Calculated properties

Formula & Method & Shortest interfacial contact distance [Å] & Interface dipole potential step ΔV [eV] \\
\hline
ZrC(100) [Fm-3m]/Ba3W2O9(11-20) [R-3c] stack & r2SCAN+rVV10 & 2.40 & 1.54 \\